Calculated properties

compound	symmetry	system	functional	remark	VBM depth below vacuum [eV]
thallium mercury bromide Tl₂HgBr₄	#12	(110) facet, d_slab = 8.4 Å	r²SCAN	-	6.42
K2NaNbSe4	I-42m	(001) surface, 10.9 Å film	GGA-PBEsol	-	5.32
indium manganese zirconium sulfide In₂MnZr₂S₆	#12	(010) facet, d_slab = 5.4 Å	HSE06	not the ground state	5.17
(100) Cd₂OSe surface	#62	d_slab = 6.0 Å	r2SCAN+D4	-	5.14